BeZnTe2 (Pmc21) was studied in HSE06, where its lattice constant a equals 4.136 Å, its lattice constant b equals 7.213 Å, its lattice constant c equals 6.840 Å, its density equals 5.364 g/cm³, its mean distance to the nearest neighbour equals 2.496 Å and its shortest distance between two atoms equals 2.438 Å.
A Cl dopant on a S site in ordered CuGa0.5Al0.5SSe (C2) (12.5% Cl substitution) was studied in r2SCAN, where its lattice constant a equals 7.730 Å, its lattice constant b equals 10.92 Å, its lattice constant c equals 5.491 Å, its mean distance from the doped site to its 4 nearest neighbours equals 2.635 Å and its change in volume per atom equals 2.196 %.
MnGe (P213) was studied in PBEsol, where its lattice constant a equals 4.680 Å, its density equals 8.266 g/cm³, its mean distance to the nearest neighbour equals 2.385 Å and its mean distance from Ge to its 13 nearest neighbours equals 2.689 Å. Measurements on it find a = 4.795 Å (B20 (FeSi type), X-ray powder diffraction).
Within HSE06, a Cd dopant on a Mg site in zincblende magnesium selenide (1 out of 27) is found to have a lattice constant a of 5.961 Å, a mean distance from the doped site to its 4 nearest neighbours of 2.650 Å and a change in volume per atom of 0.346 %.